Task: estimate the hybrid DFT (HSE06) result for Ba7In3O2 [P2/m].
Answer: density of states within about 0.4 eV of the Fermi level 0.504 states/eV per atom

Q: What does HISS give for an In_Sc center in YScPd [P31m] (site fraction 1/9)?
A: The density of states within about 0.4 eV of the Fermi level is 0.704 states/eV per atom.

Q: What does r²SCAN+SOC give for HfRhPtZn [I-4m2]?
A: The density of states within about 0.4 eV of the Fermi level is 0.284 states/eV per atom.

Task: estimate the HSE03 result for a Be_Si center in Co2AlSi2 [P-3m1] (dopant: Be, 8.33%).
Answer: density of states within about 0.4 eV of the Fermi level 0.316 states/eV per atom

Q: What does DFT (LDA) give for BaLaAu2Zn2 [P-3m1]?
A: The density of states within about 0.4 eV of the Fermi level is 0.739 states/eV per atom.

Task: estimate the hybrid DFT (HSE06) result for Nb5Te4 [I4/m].
Answer: density of states within about 0.4 eV of the Fermi level 0.442 states/eV per atom

Task: estimate the hybrid DFT (HSE06) result for a V_S (q = 0) center (site 3 of 3) in Ni2GaS3 [Cc] (supercell size: 36 atoms).
Answer: density of states within about 0.4 eV of the Fermi level 0.470 states/eV per atom

Task: estimate the r²SCAN+SOC result for Au substituting for Pd in PdTe2 [P-3m1] (1 in 9).
Answer: density of states within about 0.4 eV of the Fermi level 0.482 states/eV per atom

Q: What does r²SCAN-L give for P substituting for Te (next to 1 Ag and 3 Pt) in Pt3Ag3Te8 [R-3m] (1 in 16)?
A: The density of states within about 0.4 eV of the Fermi level is 0.512 states/eV per atom.

Q: What does HSEsol give for a Zr_Ti center in Ti2Co3Ni [R-3m] (site fraction 1/8) (remark: doubtful: the cells may be in different spin or electronic states, so their differences needn't come from the stated change)?
A: The density of states within about 0.4 eV of the Fermi level is 0.533 states/eV per atom.

Q: What does DFT (r2SCAN) give for NbAuAl2 [P4/mmm]?
A: The density of states within about 0.4 eV of the Fermi level is 0.329 states/eV per atom.

Task: estimate the DFT (r2SCAN) result for Zr3Ga3Al [C2/m].
Answer: density of states within about 0.4 eV of the Fermi level 0.462 states/eV per atom

Q: What does WC give for Pt5PbSi [P4/mmm]?
A: The density of states within about 0.4 eV of the Fermi level is 0.233 states/eV per atom.

Q: What does r²SCAN+rVV10 give for an In_Fe center in cubic BaFeO3 (site fraction 1/8)?
A: The density of states within about 0.4 eV of the Fermi level is 0.127 states/eV per atom, the spin polarisation near the Fermi level is 39.87 %, the net spin moment of the cell is 26.91 μB and the largest spin moment on one atom is 3.392 μB.

Task: estimate the rMGGAC result for WC-type ruthenium monoboride.
Answer: density of states within about 0.4 eV of the Fermi level 0.287 states/eV per atom

Q: What does hybrid DFT (HSE06) give for Fe6CSi2 [P-62m]?
A: The density of states within about 0.4 eV of the Fermi level is 0.270 states/eV per atom, the spin polarisation near the Fermi level is 7.67 % and the largest spin moment on one atom is 2.730 μB.